Computed values

When gaseous SiCl2(thf) (name: dichloro(tetrahydrofuran)silicon) is calculated with binary-encounter-Bethe (BEB) theory on G0W0 levels//ωB97X-D3(BJ) (remark: not checked against measurements), the electron energy at the peak of the ionization cross section is 70 eV. When gaseous Sc(iPr)2 (name: diisopropylscandium) is calculated with ωB97M-V//ωB97X-D3(BJ) (remark: not checked against measurements), the adiabatic electron affinity (the anion is rearranged) is 0.76 eV. When an O atom (neighbours In at 2.10 Å (which has 5 O), In at 2.14 Å (5 O), In at 2.20 Å (5 O), In at 2.55 Å (7 O)) in amorphous In-Zn-O with In:Zn = 5:1 (quenched sample no. 3, free of defects, convolved with a 1 eV broadening function, energies calibrated on the observed peak of ZnO) is calculated with r2SCAN with a full core hole (remark: such values missed their lab check; a learned potential made the glass), the onset of the O K-edge absorption (where the cross-section reaches 0.25 Mb) is 531.57 eV, the centroid of the O K-edge absorption (over 528 to 548 eV) is 537.85 eV, the peak energy of the O K-edge absorption (1st of 2 peaks) is 533.2 eV and the peak energy of the O K-edge absorption (2nd of 2 peaks) is 537.7 eV. We ran HISS on an O vacancy with added H near the interface of amorphous HfO2 on amorphous Al2O3 (0.9 Å into the amorphous Al2O3 from interface 1) (remark: one site in one model; a lower structure may be missing; the passivant doesn't stay bonded at the defect; a nearby site is lower; a lower state of another sort isn't counted; includes a wider rearrangement of the stack; its depth differs with its charge; not checked against measurements) and found that its binding energy (positive if bound) relative to a free H atom (Fermi level at the VBM of amorphous HfO2) is 5.59 eV. When the reaction OH* + MeOH → OMe* + H2O (surface group's replacement) on OH-terminated anatase TiO$_2$(001) with 4.7 terminal OH groups per nm² (cell cross-section 1.28 nm² parallel to the surface) is calculated with transition-state theory on HSE06-D3(BJ)//r2SCAN+rVV10 (remark: not checked against measurements), the log10 of the rate of crossing the barrier in s⁻¹ (from the gas at 1 Torr, per free site, 100 °C) is 4.0, the log10 of the rate of crossing the barrier in s⁻¹ (from the gas at 1 Torr, per free site, 200 °C) is 3.4, the log10 of the rate of crossing the barrier in s⁻¹ (from the gas at 1 Torr, per free site, 300 °C) is 3.1, the log10 of the rate of crossing the barrier in s⁻¹ (from the gas at 1 Torr, per free site, 400 °C) is 2.9, the log10 of the rate constant of crossing the barrier in s⁻¹ (from the adsorbed state, 100 °C) is 5.5 and the log10 of the rate constant of crossing the barrier in s⁻¹ (from the adsorbed state, 200 °C) is 7.0. When outward diffusion of B at the W(100) surface (1.2 B atoms/nm², from its most stable site 2.15 to 4.3 Å deep to that up to 2.15 Å deep) is calculated with BEEF-vdW + harmonic transition-state theory on rescaled rev-vdW-DF2 geometries and vibrations (remark: not checked against measurements; a lower route may have been missed), the log10 of the rate constant in s⁻¹ (200 °C) is -6.1, the log10 of the rate constant in s⁻¹ (300 °C) is -2.7 and the log10 of the rate constant in s⁻¹ (400 °C) is -0.3. When an ordered monolayer of the alkyne C14H26 (R-C≡CH → RCC* + ½ H2, R = dodecyl) on bare Ag(111) substrate (surface density 4.63 molecules per nm², 1 in each cell) is calculated with rev-vdW-DF2 (remark: this kind of calculation missed its lab check; such changes were mostly too negative), the change in work function on coating is -1.59 eV. We ran r2SCAN + T-matrix and Boltzmann transport on Nb on Si's site in 4H-SiC (P63mc) (4H polytype, quasi-cubic (k) Si site, charge -1, 2 unpaired electrons, no free-carrier scattering, 1e20 defects/cm³, averaged over directions) (remark: this method missed its lab check on dopants that give free carriers; leaves out scattering by the defect's spin or reorientation; rough, as its electronic state depends on the k-points) and found that its lattice thermal conductivity at 300 K (with only the defect's mass change) is 195 W/(m K). When NH$_3$-facilitated water attack on cluster-modeled SiGe (Si(OH)$_3$-GeH$_3$) with Si-Ge bond rupture in an aqueous medium (3 additional explicit water molecules, 1 M etchant, associative mechanism) is calculated with ωB97M-V/SMD//B3LYP-D4 (remark: this method missed its lab check), the Gibbs energy of the reactant complex relative to the separated reactants (25 °C) is 14.4 kJ/mol, the Gibbs energy of the first transition state relative to the separated reactants (Si-O forms, 25 °C) is 58.2 kJ/mol, the Gibbs energy of the first intermediate relative to the separated reactants (adduct, 25 °C) is 53.9 kJ/mol, the Gibbs energy of the second intermediate relative to the separated reactants (adduct, 25 °C) is 41.7 kJ/mol, the Gibbs energy of the third intermediate relative to the separated reactants (with the bond broken and a new group on the center, 25 °C) is -4.7 kJ/mol and the Gibbs energy of the fourth transition state relative to the separated reactants (H transfer, 25 °C) is 10.4 kJ/mol. When a top Al atom (originally bonded to 3 O) carrying 3 Cl and 1 NMe3 (the surface has 3 H on its O atoms) on clean (0001)-oriented α-Al$_2$O$_3$ slab (simulation cell with a 1.37 nm² cross-section parallel to the surface) is calculated with r2SCAN+rVV10 (remark: a state may be metastable), the Bader charge of the Al atom is 2.50 e, the total Bader charge of the ligands is -2.50 e, the outward displacement of the Al atom is 1.90 Å, the length of the Al atom's shortest bond to the surface is 1.79 Å and the number of the Al atom's remaining bonds to the surface is 1. We ran HSE06 on r2SCAN geometries on a Ga atom (with a share of the trapped electrons; neighbours O at 1.88, 1.89 and 1.92 Å; nearest metal Zn at 2.35 Å; 3.81 Å from the defect) at interstitial H (charge -1; as a hydroxyl; nearest metals Ga at 2.2 Å, Zn at 2.4 Å, Zn at 2.5 Å, Ga at 2.5 Å and Zn at 2.6 Å) in non-crystalline In–Ga–Zn oxide with [In]:[Ga]:[Zn] = 1:2:1 (remark: such values missed their lab check; a learned potential made the glass; metals trap two of the electrons, and in HSE06 such forms are almost never as stable as charge +1; includes a lasting rearrangement of the glass) and found that its quadrupole coupling C_Q of ⁷¹Ga is -22.3 MHz and its field-gradient asymmetry η is 0.46. When a freestanding (101)-oriented HfO$_2$ thin film 8 cation layers thick, cut from the ferroelectric orthorhombic Pca2_1 phase (polarization along c, HF adsorbed on both sides, 3 per side per 36 Å² surface cell) is calculated with r2SCAN+rVV10 (remark: the same calculation in HSE06 missed its lab check; it may have no barrier to the lower form; sensitive to the arrangement of H; only metastable; the k-mesh can miss a band edge), the ionisation energy (from the bulk band edge, polarization's positive face) is 5.90 eV.